Simulation summary

transition-state theory on optB88-vdW//r2SCAN+rVV10 (no better than guessing on published processes) run on bare Cu(111) versus methylated amorphous SiO2 (a model of SiOCH), with 2.8 Si-CH3 and 1.4 OH per nm², initial uptake of tetrakis(dimethylamido)zirconium with no inhibitor, partial pressure of the precursor: 10 Pa (remark: r2SCAN+rVV10 missed its lab check on sticking probabilities; first steps on ideal surfaces, not a film's selectivity; one patch of a glass that a learned potential made; the slab may have a lower form; this approach missed its lab check on selectivity; uptake on Cu(111) may be too high; uptake on SiOCH may be too high) finished: log10 of the uptake rate on Cu(111) over that on SiOCH (150 °C) = 0.0, log10 of the uptake rate on Cu(111) over that on SiOCH (250 °C) = -0.1, log10 of the uptake rate on Cu(111) over that on SiOCH (350 °C) = -0.9